A Ga atom (bonded to 5 O; 3.47 Å from the defect) at an O vacancy holding two H (charge 0; as two H on metals; the missing O was bonded to 1 In, 1 Ga and 1 Zn; nearest metals Ga at 1.7 Å, Zn at 2.1 Å, In at 2.3 Å, Ga at 3.3 Å and Ga at 3.7 Å) in amorphous oxide with a metal composition of In:Ga:Zn = 1:4:1 was studied in LAK on r2SCAN geometries (remark: such values missed their lab check; a learned potential made the glass), where its ⁷¹Ga quadrupolar coupling constant C_Q equals 23.7 MHz. Within LAK on r2SCAN geometries, a Ga atom (bonded to 4 O; to 5 O without the defect; 1.92 Å from the defect) at an O vacancy (charge +2; the missing O was bonded to 2 Ga and 2 Zn; nearest metals Ga at 1.9 Å, Zn at 2.2 Å, Zn at 2.3 Å, Ga at 3.3 Å and Zn at 3.6 Å) in amorphous oxide of Ga and Zn in the atomic ratio 1:1 (remark: such values missed their lab check; a learned potential made the glass; includes a lasting rearrangement of the glass) is found to have a ⁷¹Ga quadrupolar coupling constant C_Q of -19.7 MHz. Within LAK on r2SCAN geometries, a Ga atom (bonded to 4 O at 1.85 to 1.93 Å) in amorphous oxide of Ga and Zn in the atomic ratio 5:1 (quenched, defect-free, sample ID 3) (remark: such values missed their lab check; a learned potential made the glass) is found to have a ⁷¹Ga quadrupolar coupling constant C_Q of 25.9 MHz. Within r2SCAN, a Ga atom (bonded to 5 O; to 4 O without the defect; 3.79 Å from the defect) at an O vacancy with one H 3.0 Å away (charge -1; as H on metal; the missing O was bonded to 3 Ga; the metals nearest to the vacant site are Ga at 1.5 Å, Ga at 1.8 Å, Ga at 2.3 Å, Ga at 3.2 Å and Ga at 3.5 Å) in amorphous form of Ga2O3 (remark: such values missed their lab check; a learned potential made the glass; metals trap two of the electrons) is found to have a ⁷¹Ga quadrupolar coupling constant C_Q of 16.3 MHz and an asymmetry parameter η of the electric field gradient tensor of 0.86. A Ga atom (bonded to 4 O; 3.04 Å from the defect) at an O vacancy holding two H (charge 0; as two H on metals; the missing O was bonded to 2 In and 1 Ga; nearest metals Ga at 1.9 Å, Ga at 2.7 Å, In at 2.9 Å, Ga at 3.2 Å and In at 3.3 Å) in amorphous oxide of In and Ga in the atomic ratio 1:2 was studied in LAK on r2SCAN geometries (remark: such values missed their lab check; a learned potential made the glass), where its ⁷¹Ga quadrupolar coupling constant C_Q equals -14.8 MHz. A Ga atom (bonded to 4 O; 3.05 Å from the defect) at an O vacancy (charge +2; the missing O was bonded to 2 Ga and 1 Zn; nearest metals Zn at 2.6 Å, Zn at 3.0 Å, Ga at 3.1 Å, Ga at 3.2 Å and Ga at 3.6 Å) in amorphous oxide of Ga and Zn in the atomic ratio 2:1 was studied in HSE06 on r2SCAN geometries (remark: such values missed their lab check; a learned potential made the glass), where its ⁷¹Ga quadrupolar coupling constant C_Q equals 33.8 MHz. Within r2SCAN with semicore states, a Ga atom (bonded to 5 O at 1.85 to 2.09 Å) in amorphous oxide of In and Ga in the atomic ratio 1:5 (quenched, defect-free, sample ID 3) (remark: such values missed their lab check; a learned potential made the glass) is found to have a ⁷¹Ga quadrupolar coupling constant C_Q of 15.8 MHz. A Ga atom (bonded to 4 O; 2.58 Å from the defect) at an O vacancy (charge +2; the missing O was bonded to 1 In and 2 Ga; nearest metals In at 1.9 Å, Ga at 2.5 Å, Ga at 2.6 Å, Ga at 3.0 Å and Ga at 3.3 Å) in amorphous oxide with a metal composition of In:Ga:Zn = 2:3:1 was studied in LAK on r2SCAN geometries (remark: such values missed their lab check; a learned potential made the glass), where its ⁷¹Ga quadrupolar coupling constant C_Q equals 13.7 MHz.